| Formula | Case | Method | Remark | Free-surface segregation energy from a substitutional site in bulk Ru (negative if bound) (solute on the Ru fracture surface) [eV] |
|---|---|---|---|---|
| Hf segregant at the Ti-terminated Ru(0001)/TiN(111) coincidence interface | one solute atom per 1.01 nm², matched at 16:13 surface cells, rotated by 13.9°, TiN strained by 0.3% and 0.3% | r2SCAN meta-GGA | not checked against measurements; an idealized interface, with no sites tried inside the TiN; the conductor would break within itself first | -1.28 |